DFT results

crystal	symmetry	method	remark	me* [m_0]
Au2InAsSe4	P1	DFT (r2SCAN)	-	0.54
RbCsTeF4Br2	I-4m2	TASK	doubtful	0.88
CsLuSTe	R3m	DFT (PBEsol)	-	0.42
LaRbO2	R3m	DFT (PBEsol)	-	0.48
HgCd3SeTe3	R3m	HISS	-	0.09
Zr2CN4	P-3m1	BEEF-vdW	-	0.77
Ti2N2S	I4/mmm	r²SCAN+SOC	doubtful	0.25
AlGa2BAs4	P-42m	DFT (LDA)	-	0.23